Calculated properties

- K₁₉InSn(CN₂)₁₁ [P1]: r²SCAN+rVV10 magnetic moment 0.00 μB per atom